crystal & case & theory & remark & out-of-plane IR intensity per cell [km/mol] \\
\hline
β-Si3N4(0001) covered with NH2 (6.0 nm⁻²) and NH (6.0 nm⁻²) & band of the rock of NH2 bonded to Si (mixed with the Si-N stretch of NH2 bonded to Si; motion of the slab's own bonds; the higher in wavenumber of 2 such; 5 modes per cell) at the reacting site before the step N-MoF5* + NH3 → N-MoF4(NH2)* + HF (earlier: MoF6 binds at N-H and loses F as HF; one surface proton had also moved), cell area 1.5 nm² & r2SCAN+rVV10 & not checked against measurements & 39 \\